Computed values

r2SCAN on HSE06 geometries gives an aluminum–oxygen divacancy (VAl–VO) in theta-Al₂O₃ (charge 0, spin 1/2, on the Al site with 4 O at a mean 1.77 Å and the O site with 3 Al at a mean 1.83 Å, about Cs symmetry, nucleus: Al with 4 O at 1.75 to 1.80 Å, 4.32 Å from the atom with the most spin, mean of 2 alike) (remark: the isotropic part lacks core polarization) an a_iso(²⁷Al) of 0.63 MHz and a b(²⁷Al) = (A∥ − A_iso)/2 of 0.33 MHz.